First-principles data

HSE06 with spin–orbit coupling gives Al0.8125Ga0.1875As/Si0.09375Ge0.90625 on Ge(110) (remark: this method failed a lab check: barrier for electrons) a barrier height for electrons going from the first layer to the second layer of -0.124 eV.

r2SCAN+rVV10 predicts that a tetragonal YSi₂(001)/MgPd(100) junction has a work of separation per unit area of 3.50 J/m2, a minimum atom–atom distance between film and substrate of 2.32 Å and a Φ(film) − Φ(substrate) of -0.01 eV.

r2SCAN with hybrid band edges predicts that the amorphous Tm₀.₈Ta₀.₂O₁.₇–4H-SiC interface (remark: a learned potential made the glass; this method failed a lab check: barrier for electrons; 4f levels left out) has an electron tunneling barrier of 0.393 eV.

r2SCAN+rVV10 gives a Pd(100)/Cu₂ZnGeS₄(001) junction a minimum atom–atom distance between film and substrate of 2.36 Å and an interface dipole (ID) of 0.78 eV.

a dielectric-dependent hybrid with spin–orbit coupling gives the Bi0.5Y0.5InO3/Sr0.5Ba0.5TiO3 heterojunction on Sr0.5Ba0.5TiO3(001) (remark: this method failed a lab check: barrier for electrons) a barrier height for electrons going from the first layer to the second layer of -1.476 eV.

r2SCAN+rVV10 with HSE06 band edges predicts that the MgO(100)/Ba₃In₂O₆(001) heterojunction has a barrier height for holes going from the film to the substrate of 0.10 eV and a barrier height for electrons going from the substrate to the film of 4.68 eV.

r2SCAN+rVV10 gives a V₂B₃(010)/Zr₉S₂(001) junction a work of separation per unit area of 4.87 J/m2, a minimum atom–atom distance between film and substrate of 2.49 Å and a Φ(film) − Φ(substrate) of 0.27 eV.

DFT-r2SCAN gives Au3In on ZnO(000-1) a specific interface energy γ_i of 0.52 J/m2.